We ran DFT-r2SCAN on Sr8Ga16S31 (P1, #1) and found that its E_form is -1.35 eV per atom.
When Sm2PdO4 (Cmce, #64) is calculated with DFT-HSE06, the E_form is -2.72 eV per atom.
We ran OFR2 on Hf7As4 (C2/m, #12) and found that its E_form is -0.90 eV per atom.
We ran DFT-r2SCAN on Sr3Sc4O9 (R3, #146) and found that its E_form is -3.53 eV per atom.